DFT (r2SCAN) predicts that PdCoO2 on BeTe(001) has an interface energy per unit area of -3.17 J/m2.
r2SCAN+rVV10 gives ML SnSe2 in contact with TaC(100) (remark: the sheet didn't stay whole) an unrelaxed interfacial cleavage energy of 1.313 J/m2, a sheet-to-surface distance of 2.697 Å, a contact work function of 3.684 eV and a vacuum level change (sheet-covered minus bare surface) of 1.374 eV.
DFT (r2SCAN) gives a film of Mo5Si3 on InAlAs2(001) an interface energy per unit area of 1.55 J/m2.
r2SCAN+rVV10 with HSE06 band edges gives MoS2 on WSe2 a conduction band step from the bottom layer to the top layer of -0.633 eV.
a dielectric-dependent hybrid with spin–orbit coupling predicts that the β-Al1.25In0.5Ga0.25O3/β-(Al0.25Ga0.75)2O3 heterojunction, coherently strained to (010)-oriented β-Al1.25In0.5Ga0.25O3 (remark: this method failed a lab check: barrier for holes) has a valence band step from the second layer to the first layer of -0.232 eV.
r2SCAN+rVV10 predicts that TiO2(110) [P42/mnm] with a tetragonal InGaSb2(100) [zincblende (110)] overlayer has a work of separation of 0.72 J/m2, a smallest cross-interface atomic separation of 2.26 Å and an interface dipole barrier of -0.43 eV.
r2SCAN+rVV10 gives Pnna GeAsSe(001) on Aea2 Si2CN4(100) a work of separation of 0.27 J/m2, a smallest cross-interface atomic separation of 1.86 Å and an interface dipole barrier of -0.35 eV.
r2SCAN+rVV10 gives cubic ZrO2(110) with a tetragonal Pd4S(100) overlayer (remark: this method failed a lab check: work of separation) a work of separation of 1.57 J/m2.
r2SCAN+rVV10 predicts that the CuAlO2(01−12)/Rh(001) interface has a separation between the metal and substrate slabs of 1.76 Å.
a dielectric-dependent hybrid with spin–orbit coupling predicts that the SrZr0.75Ti0.25O3/Ba0.5Pb0.5Zr0.5Ti0.5O3 heterojunction, coherently strained to (001)-oriented SrZr0.75Ti0.25O3 (remark: this method failed a lab check: barrier for electrons) has a conduction band step from the first layer to the second layer of -0.447 eV.
r2SCAN+rVV10 predicts that cubic GaP(111)B with a hexagonal Pt2B(0001) overlayer (remark: this method failed a lab check: work of separation) has a work of separation of 2.53 J/m2.
r2SCAN with HSE06 band edges predicts that Zr3In on ZnTe(110) (remark: this method failed its lab check) has a φBn of 1.11 eV and a φBp of 0.85 eV.